DFT results

Ni4Pd3IrSi8 [Cm], C(i)⁰, 32-atom supercell by HISS -> mean density of states in a window of roughly ±0.4 eV centred on EF 0.194 states/eV per atom
Ga2Ir4ScMg [P4/mmm] by DFT-PBEsol -> mean density of states in a window of roughly ±0.4 eV centred on EF 0.213 states/eV per atom
MnPdLaGe2 [I-4m2] by DFT-r2SCAN -> mean density of states in a window of roughly ±0.4 eV centred on EF 0.352 states/eV per atom, DOS spin polarization near EF 6.42 %, maximum local spin moment 3.985 μ_B
AmSb [R-3m], Ga substituting for Sb, 1 in 14 by MS-PBEl (remark: doubtful) -> mean density of states in a window of roughly ±0.4 eV centred on EF 2.471 states/eV per atom
NiPd2CoFe4 [P4/mmm], V(Fe)⁰, 32-atom supercell by r2SCAN+rVV10 -> mean density of states in a window of roughly ±0.4 eV centred on EF 0.673 states/eV per atom, DOS spin polarization near EF -62.85 %, total magnetization of the cell 58.23 μ_B, maximum local spin moment 3.223 μ_B
Rh2Mg [Fd-3m] by WC -> mean density of states in a window of roughly ±0.4 eV centred on EF 1.059 states/eV per atom
InRh3 [I4/mmm], Zn(In), 1 out of 8 by HISS -> mean density of states in a window of roughly ±0.4 eV centred on EF 0.447 states/eV per atom
Au3RhHf2 [P4mm] by DFT (LDA) -> mean density of states in a window of roughly ±0.4 eV centred on EF 0.444 states/eV per atom
AlPdTi [P63/mmc], Ti(Pd)⁰, 36-atom supercell by DFT-HSE06 -> mean density of states in a window of roughly ±0.4 eV centred on EF 0.473 states/eV per atom
Zn2Au2PdNi3 [Fmmm] by DFT-PBEsol -> mean density of states in a window of roughly ±0.4 eV centred on EF 0.994 states/eV per atom, DOS spin polarization near EF -27.16 %, Voigt–Reuss–Hill shear modulus 60.85 GPa, Hill-averaged Young's modulus 164.2 GPa, highest Γ-point phonon frequency of the simulation cell 255.0 1/cm, maximum local spin moment 0.302 μ_B
φ-In2Ag, Ta(Ag), 1 out of 8 by N12 -> mean density of states in a window of roughly ±0.4 eV centred on EF 0.470 states/eV per atom
Ni2PtFe [I-4m2], Mo(Fe), 20% Mo doping by DFT-PBEsol -> mean density of states in a window of roughly ±0.4 eV centred on EF 1.073 states/eV per atom, DOS spin polarization near EF -24.26 %, total magnetization of the cell 16.58 μ_B, maximum local spin moment 2.924 μ_B
InSr3O [Pm-3m] by DFT-HSE06 -> mean density of states in a window of roughly ±0.4 eV centred on EF 0.537 states/eV per atom
Mg2GaGe [P21/m], neutral Ge vacancy, 32-atom cell by SG4 -> mean density of states in a window of roughly ±0.4 eV centred on EF 0.276 states/eV per atom
AuSr2 [I4/mcm], Cu(Au), 1 out of 8 by DFT-HSE06 -> mean density of states in a window of roughly ±0.4 eV centred on EF 0.637 states/eV per atom
BiNiTe [P3m1] by BLYP -> mean density of states in a window of roughly ±0.4 eV centred on EF 0.466 states/eV per atom